harmonic transition-state theory on RPBE//rev-vdW-DF2 predicts that the reaction CH3CH* + O* → CH2CH* + OH* on the Ru(10-15) surface has a log10 of the forward reaction rate per site in s⁻¹ at unit coverages and 200 °C of -5.0, a log10 of the forward reaction rate per site in s⁻¹ at unit coverages and 300 °C of -2.1, a log10 of the forward reaction rate per site in s⁻¹ at unit coverages and 400 °C of 0.0 and a common logarithm of the rate constant of the back reaction in s⁻¹ per site, at 300 °C and unit coverages of 1.1.
harmonic transition-state theory on rev-vdW-DF2 gives HN(CH3)2* → N(CH3)2* + H* on the Si-terminated NbSi2(10-12) surface (remark: this method missed its lab check on barriers) a lg(k_fwd/s⁻¹) at 200 °C of 5.5, a lg(k_fwd/s⁻¹) at 300 °C of 6.8, a lg(k_fwd/s⁻¹) at 400 °C of 7.7, a common logarithm of the rate constant of the back reaction in s⁻¹ per site, at 300 °C and unit coverages of 1.2 and a log10 of the reaction probability per gas-surface collision at 300 °C of -0.6.
harmonic transition-state theory on optB88-vdW//rev-vdW-DF2 predicts that MoO(OH)Cl2* → MoO2Cl2* + H* on the Si-terminated (10-11) surface of hexagonal MoSi2 (remark: the same calculation in rev-vdW-DF2 missed its lab check on barriers) has a lg(k_fwd/s⁻¹) at 200 °C of 6.7, a lg(k_fwd/s⁻¹) at 300 °C of 7.8, a lg(k_fwd/s⁻¹) at 400 °C of 8.5 and a common logarithm of the rate constant of the back reaction in s⁻¹ per site, at 300 °C and unit coverages of 1.1.
harmonic transition-state theory on RPBE//rev-vdW-DF2 predicts that the fragmentation of adsorbed AlH(CH3)Br into AlHBr and CH3 adspecies on Al-terminated Al3Ti(110) (remark: the saddle is mainly another motion than the bond's breaking) has a lg(k_fwd/s⁻¹) at 200 °C of 6.5, a lg(k_fwd/s⁻¹) at 300 °C of 7.5, a lg(k_fwd/s⁻¹) at 400 °C of 8.2, a common logarithm of the rate constant of the back reaction in s⁻¹ per site, at 300 °C and unit coverages of 10.0 and a log10 of the reaction probability per gas-surface collision at 300 °C of -0.4.
harmonic transition-state theory on r2SCAN+rVV10//rev-vdW-DF2 predicts that the reaction IrO(chd)* → Ir(chd)* + O* on Ir(211) (chd: 1,3-cyclohexadiene) (remark: the same calculation in rev-vdW-DF2 missed its lab check on barriers; the saddle has no imaginary mode on a rigid slab) has a lg(k_fwd/s⁻¹) at 200 °C of 8.9, a lg(k_fwd/s⁻¹) at 300 °C of 9.5, a lg(k_fwd/s⁻¹) at 400 °C of 10.0 and a common logarithm of the rate constant of the back reaction in s⁻¹ per site, at 300 °C and unit coverages of 0.6.
harmonic transition-state theory on optB88-vdW//rev-vdW-DF2 gives the reaction RhCp(CO)2* → Rh(cyclo[CCHCHCHCH])(CO)2* + H* on Rh(111) precovered with 5.1 H per nm² (1.57 nm² cell) (remark: the same calculation in rev-vdW-DF2 missed its lab check on clean surfaces' barriers; may be too fast, as any rise to the separated fragments isn't counted) a lg(k_fwd/s⁻¹) at 200 °C of 5.6, a lg(k_fwd/s⁻¹) at 300 °C of 6.8, a lg(k_fwd/s⁻¹) at 400 °C of 7.6 and a common logarithm of the reaction probability per surface collision from the gas phase at 300 °C, layer blocking not included of 0.0.
harmonic transition-state theory on RPBE//rev-vdW-DF2 gives the conversion of adsorbed Ir(C2H5)F5 and adsorbed hydrogen into adsorbed IrF5 and adsorbed C2H6 on Al/Ir-terminated IrAl(110) (remark: only an estimate, as no saddle converged) a log10 of the forward reaction rate per site in s⁻¹ at unit coverages and 200 °C of -3.8, a log10 of the forward reaction rate per site in s⁻¹ at unit coverages and 300 °C of -1.0, a log10 of the forward reaction rate per site in s⁻¹ at unit coverages and 400 °C of 1.0 and a common logarithm of the rate constant of the back reaction in s⁻¹ per site, at 300 °C and unit coverages of -9.8.
harmonic transition-state theory on rev-vdW-DF2 predicts that the reaction (CH3)3CNH2* + O* → CH3C(CH2)(CH3)NH2* + OH* on the Mo(110) surface (remark: this method missed its lab check on barriers) has a log10 of the forward reaction rate per site in s⁻¹ at unit coverages and 200 °C of -2.2, a log10 of the forward reaction rate per site in s⁻¹ at unit coverages and 300 °C of 0.3, a log10 of the forward reaction rate per site in s⁻¹ at unit coverages and 400 °C of 2.0 and a common logarithm of the rate constant of the back reaction in s⁻¹ per site, at 300 °C and unit coverages of 5.7.
harmonic transition-state theory on RPBE//rev-vdW-DF2 gives the reaction SiCl3* → SiCl2* + Cl* on Si-terminated TiSi(210) (axes b < c < a) a lg(k_fwd/s⁻¹) at 200 °C of 11.6, a lg(k_fwd/s⁻¹) at 300 °C of 11.8, a lg(k_fwd/s⁻¹) at 400 °C of 12.0 and a common logarithm of the rate constant of the back reaction in s⁻¹ per site, at 300 °C and unit coverages of 11.1.
harmonic transition-state theory on r2SCAN+rVV10//rev-vdW-DF2 predicts that the reaction Mo(N(CH3)2)3(NH3)* → Mo(N(CH3)2)2(NH3)* + N(CH3)2* on Mo/N-terminated β-Mo2N(001) (remark: the same calculation in rev-vdW-DF2 missed its lab check on barriers) has a lg(k_fwd/s⁻¹) at 200 °C of 11.7, a lg(k_fwd/s⁻¹) at 300 °C of 11.9, a lg(k_fwd/s⁻¹) at 400 °C of 12.0 and a common logarithm of the rate constant of the back reaction in s⁻¹ per site, at 300 °C and unit coverages of 3.4.
harmonic transition-state theory on r2SCAN+rVV10//rev-vdW-DF2 predicts that H transfer from adsorbed CH3OH to the Ni/Si-terminated NiSi(010) surface (unit cell with b < a < c) to give CH2OH* and H* (remark: the same calculation in rev-vdW-DF2 missed its lab check on barriers) has a lg(k_fwd/s⁻¹) at 200 °C of -0.9, a lg(k_fwd/s⁻¹) at 300 °C of 1.3, a lg(k_fwd/s⁻¹) at 400 °C of 2.9, a common logarithm of the rate constant of the back reaction in s⁻¹ per site, at 300 °C and unit coverages of -3.5 and a log10 of the reaction probability per gas-surface collision at 300 °C of -6.0.
harmonic transition-state theory on r2SCAN+rVV10//rev-vdW-DF2 predicts that the reaction Ta((CH3)3CNH)N* → Ta((CH3)3CN)N* + H* on N-terminated ε-TaN(10-11) (remark: the same calculation in rev-vdW-DF2 missed its lab check on barriers; the barrier may be too low, as DFT didn't follow the whole path) has a lg(k_fwd/s⁻¹) at 200 °C of 4.1, a lg(k_fwd/s⁻¹) at 300 °C of 5.8, a lg(k_fwd/s⁻¹) at 400 °C of 7.0 and a common logarithm of the rate constant of the back reaction in s⁻¹ per site, at 300 °C and unit coverages of -2.1.
harmonic transition-state theory on RPBE//rev-vdW-DF2 predicts that the reaction CNH* → CN* + H* on Al-terminated γ-TiAl(110) has a lg(k_fwd/s⁻¹) at 200 °C of 4.6, a lg(k_fwd/s⁻¹) at 300 °C of 6.1, a lg(k_fwd/s⁻¹) at 400 °C of 7.2 and a common logarithm of the rate constant of the back reaction in s⁻¹ per site, at 300 °C and unit coverages of 3.1.
harmonic transition-state theory on rev-vdW-DF2 gives the Langmuir–Hinshelwood step HI* + O* → OH* + I* on Si-terminated TaSi2(10-12) (remark: this method missed its lab check on barriers; the surface itself rearranges) a log10 of the forward reaction rate per site in s⁻¹ at unit coverages and 200 °C of 11.9, a log10 of the forward reaction rate per site in s⁻¹ at unit coverages and 300 °C of 12.0, a log10 of the forward reaction rate per site in s⁻¹ at unit coverages and 400 °C of 12.0 and a common logarithm of the rate constant of the back reaction in s⁻¹ per site, at 300 °C and unit coverages of 5.8.
harmonic transition-state theory on rev-vdW-DF2 predicts that the step WO2Cl2* + H* → WO2Cl* + HCl* on the Si-terminated (112) facet of the tetragonal phase of WSi2 (remark: this method missed its lab check on barriers) has a log10 of the forward reaction rate per site in s⁻¹ at unit coverages and 200 °C of -5.7, a log10 of the forward reaction rate per site in s⁻¹ at unit coverages and 300 °C of -2.4, a log10 of the forward reaction rate per site in s⁻¹ at unit coverages and 400 °C of -0.1 and a common logarithm of the rate constant of the back reaction in s⁻¹ per site, at 300 °C and unit coverages of 4.5.
harmonic transition-state theory on rev-vdW-DF2 gives COOH(a) → COH(a) + O(a) on the Co(0001) facet (remark: this method missed its lab check on barriers) a lg(k_fwd/s⁻¹) at 200 °C of 3.8, a lg(k_fwd/s⁻¹) at 300 °C of 5.3, a lg(k_fwd/s⁻¹) at 400 °C of 6.4 and a common logarithm of the rate constant of the back reaction in s⁻¹ per site, at 300 °C and unit coverages of 0.6.
harmonic transition-state theory on rev-vdW-DF2 gives cyclo[CCHCH(O)CHCHCH](ads) + O(ads) → cyclo[CCH(O)CHCCHCH](ads) + OH(ads) on W(110) (remark: this method missed its lab check on barriers) a log10 of the forward reaction rate per site in s⁻¹ at unit coverages and 200 °C of -7.1, a log10 of the forward reaction rate per site in s⁻¹ at unit coverages and 300 °C of -3.5, a log10 of the forward reaction rate per site in s⁻¹ at unit coverages and 400 °C of -1.0 and a common logarithm of the rate constant of the back reaction in s⁻¹ per site, at 300 °C and unit coverages of 8.9.
harmonic transition-state theory on r2SCAN+rVV10//rev-vdW-DF2 gives dissociation of surface-bound cyclo[CH(SiI3)CHCHCHCH] into cyclo[CH(SiI2)CHCHCHCH]* and I* on Mo3Si(110) terminated by Si (remark: the same calculation in rev-vdW-DF2 missed its lab check on barriers) a lg(k_fwd/s⁻¹) at 200 °C of 8.4, a lg(k_fwd/s⁻¹) at 300 °C of 9.2, a lg(k_fwd/s⁻¹) at 400 °C of 9.7, a common logarithm of the rate constant of the back reaction in s⁻¹ per site, at 300 °C and unit coverages of 1.1 and a log10 of the reaction probability per gas-surface collision at 300 °C of 0.0.
harmonic transition-state theory on rev-vdW-DF2 gives Ti(HBr)NBr3(ads) → TiNBr3(ads) + HBr(ads) on mixed-terminated (N/Ti) TiN(100) (remark: this method missed its lab check on barriers; freeing the products takes more than this barrier; only an estimate, as no saddle converged; a reactant or product has no intact minimum) a lg(k_fwd/s⁻¹) at 200 °C of 10.6, a lg(k_fwd/s⁻¹) at 300 °C of 10.9 and a lg(k_fwd/s⁻¹) at 400 °C of 11.1.
harmonic transition-state theory on rev-vdW-DF2 predicts that the reaction TiBr2* + H* → TiBr* + HBr* on Si-terminated C54-TiSi2(111) (remark: this method missed its lab check on barriers) has a log10 of the forward reaction rate per site in s⁻¹ at unit coverages and 200 °C of -1.9, a log10 of the forward reaction rate per site in s⁻¹ at unit coverages and 300 °C of 0.7, a log10 of the forward reaction rate per site in s⁻¹ at unit coverages and 400 °C of 2.6 and a common logarithm of the rate constant of the back reaction in s⁻¹ per site, at 300 °C and unit coverages of 11.6.
harmonic transition-state theory on RPBE//rev-vdW-DF2 predicts that CHCHCHO(a) → CHCHCH(a) + O(a) on the Cu(111) facet has a lg(k_fwd/s⁻¹) at 200 °C of -6.5, a lg(k_fwd/s⁻¹) at 300 °C of -3.2, a lg(k_fwd/s⁻¹) at 400 °C of -0.9 and a common logarithm of the rate constant of the back reaction in s⁻¹ per site, at 300 °C and unit coverages of 5.9.
harmonic transition-state theory on rev-vdW-DF2 gives the reaction Ir(EtCp)* + H* → Ir* + EtCpH* on Si-terminated IrSi(011) (axes b < a < c) (EtCpH: 1-ethylcyclopentadiene) (remark: this method missed its lab check on barriers; the saddle is only one stage's, and another may be higher; a much lower path may exist; DFT didn't follow the whole path) a log10 of the forward reaction rate per site in s⁻¹ at unit coverages and 200 °C of -12.9, a log10 of the forward reaction rate per site in s⁻¹ at unit coverages and 300 °C of -8.5, a log10 of the forward reaction rate per site in s⁻¹ at unit coverages and 400 °C of -5.4 and a common logarithm of the rate constant of the back reaction in s⁻¹ per site, at 300 °C and unit coverages of 2.5.
harmonic transition-state theory on optB88-vdW//rev-vdW-DF2 gives the H-loss step CH2C(O)CHCCH* → CH2C(O)CHCC* + H* on the ScSi(010) slab (Sc/Si-terminated, bulk cell edges c < a < b) (remark: the same calculation in rev-vdW-DF2 missed its lab check on barriers) a lg(k_fwd/s⁻¹) at 200 °C of 4.3, a lg(k_fwd/s⁻¹) at 300 °C of 5.9, a lg(k_fwd/s⁻¹) at 400 °C of 7.1 and a common logarithm of the rate constant of the back reaction in s⁻¹ per site, at 300 °C and unit coverages of 5.7.
harmonic transition-state theory on RPBE//rev-vdW-DF2 gives Al–Br bond cleavage in Al(N(CH3)2)Br2* yielding Al(N(CH3)2)Br* and Br* on the Al/Sc termination of Al3Sc(111) a lg(k_fwd/s⁻¹) at 200 °C of 12.8, a lg(k_fwd/s⁻¹) at 300 °C of 12.9, a lg(k_fwd/s⁻¹) at 400 °C of 13.0, a common logarithm of the rate constant of the back reaction in s⁻¹ per site, at 300 °C and unit coverages of 9.6 and a log10 of the reaction probability per gas-surface collision at 300 °C of 0.0.
harmonic transition-state theory on rev-vdW-DF2 gives Al(C2H5)3I(a) + Cu(a) → Al(C2H5)2I(a) + Cu(C2H5)(a) on θ-CuAl2(001) (Al-terminated) (remark: this method missed its lab check on barriers; the surface itself rearranges; the saddle is only one stage's, and another may be higher; DFT didn't follow the whole path; further bonds break past the saddle) a log10 of the forward reaction rate per site in s⁻¹ at unit coverages and 200 °C of 4.7, a log10 of the forward reaction rate per site in s⁻¹ at unit coverages and 300 °C of 6.1 and a log10 of the forward reaction rate per site in s⁻¹ at unit coverages and 400 °C of 7.1.
harmonic transition-state theory on rev-vdW-DF2 predicts that the reaction CH2C* + O* → CHC* + OH* on Ni(111) (remark: this method missed its lab check on barriers) has a log10 of the forward reaction rate per site in s⁻¹ at unit coverages and 200 °C of 0.0, a log10 of the forward reaction rate per site in s⁻¹ at unit coverages and 300 °C of 2.4, a log10 of the forward reaction rate per site in s⁻¹ at unit coverages and 400 °C of 4.0 and a common logarithm of the rate constant of the back reaction in s⁻¹ per site, at 300 °C and unit coverages of 3.6.
harmonic transition-state theory on r2SCAN+rVV10//rev-vdW-DF2 gives the decomposition of adsorbed SiI2N(C(CH3)(NCH(CH3)2))(CH(CH3)2) to adsorbed SiIN(C(CH3)(NCH(CH3)2))(CH(CH3)2) and an adsorbed iodine atom on the silicon-terminated (111) surface of CoSi2 (remark: the same calculation in rev-vdW-DF2 missed its lab check on barriers) a lg(k_fwd/s⁻¹) at 200 °C of 12.0, a lg(k_fwd/s⁻¹) at 300 °C of 12.2, a lg(k_fwd/s⁻¹) at 400 °C of 12.3 and a common logarithm of the rate constant of the back reaction in s⁻¹ per site, at 300 °C and unit coverages of 4.6.
harmonic transition-state theory on optB88-vdW//rev-vdW-DF2 gives the reaction AlCpI* → AlI* + (Cp)* on Al/Ni-terminated NiAl(110) (remark: the same calculation in rev-vdW-DF2 missed its lab check on barriers; the saddle has no imaginary mode on a rigid slab) a lg(k_fwd/s⁻¹) at 200 °C of 3.7, a lg(k_fwd/s⁻¹) at 300 °C of 5.1, a lg(k_fwd/s⁻¹) at 400 °C of 6.0 and a common logarithm of the rate constant of the back reaction in s⁻¹ per site, at 300 °C and unit coverages of 8.9.